Calculated properties

MnP in Pnma, (100)-oriented surface, 10.3 Å slab
functional: PBEsol
surface energy: 2.90 J/m2

HfSiO4 in I41/amd, (110) surface, 9.4 Å film
functional: PET-OMat-S+D3(BJ) (machine-learned potential)
surface energy: 1.57 J/m2

Hf4ZrC5 in C2/m, (100)-oriented surface, 9.4 Å slab
functional: PET-MAD-S 1.6 (machine-learned potential)
surface energy: 4.05 J/m2

Pt3Hg in Pm-3m, (111) surface, 9.3 Å film
functional: r²SCAN+rVV10
remark: doubtful: it includes the strain energy of another functional's geometry
surface energy: 1.45 J/m2

ScGaN2 in Fd-3m, (001) surface, 6.5 Å film
functional: PBEsol
surface energy: 1.07 J/m2

rock-salt TiN in Fm-3m, (001) surface, 18.8 Å film
functional: MEAM (force field)
surface energy: 1.30 J/m2

Au2CuSn3 in P-3m1, (10-10) surface, 7.4 Å film
functional: r²SCAN
remark: doubtful: it includes the strain energy of another functional's geometry
surface energy: 0.75 J/m2

PdTe2 in Pa-3, (001)-oriented surface, 9.8 Å slab
functional: PBE
remark: doubtful: it includes the strain energy of another functional's geometry
surface energy: 0.20 J/m2

beta-tin Si in I41/amd, (001)-oriented surface, 12.4 Å slab
functional: SCC-DFTB (tight binding)
surface energy: 0.98 J/m2
experimental value: Si (Fd-3m): surface energy = 1.23 J/m² ({111} implied)

L11 NiCu in R-3m, (10-10)-oriented surface, 5.0 Å slab
functional: PBEsol
surface energy: 2.39 J/m2

TiTaGe2 in Amm2, (010) surface, 9.0 Å film
functional: r²SCAN
remark: doubtful: it includes the strain energy of another functional's geometry
surface energy: 1.68 J/m2

L10 PdPt in P4/mmm, (110) surface, 5.8 Å film
functional: PBEsol
surface energy: 2.14 J/m2

PbSnS2 in R-3m, (10-10)-oriented surface, 7.1 Å slab
functional: PBEsol
surface energy: 0.34 J/m2

Mg3Bi in Pm-3m, (111)-oriented surface, 7.9 Å slab
functional: PBEsol
surface energy: 0.53 J/m2

Ir2Al9 in P21/c, (001)-oriented surface, 4.4 Å slab
functional: PBE
surface energy: 1.58 J/m2

rock-salt TaC in Fm-3m, (110) surface, 12.6 Å film
functional: PBEsol
surface energy: 3.62 J/m2
experimental value: TaC (phase not stated): mean surface energy = 1.29 J/m² (1373 K)